DFT results

1. Pt3Cu/Pd(111) system under conditions of 250 °C and 10000 Pa: our DFT code (PBE) lowest energy of exchange with the subsurface layer -0.41 eV, activation barrier for OH + H 0.61 eV, log₁₀(t_clean/s) -0.61
2. Pt-covered Re(0001) held at 150 °C: VASP (RPBE) lowest energy of exchange with the subsurface layer 0.14 eV, metal–CO stretching frequency for on-top CO 441 cm-1, C–O stretch frequency of on-top CO 2065 cm-1, T_des 290 K, CO surface coverage 0.17 ML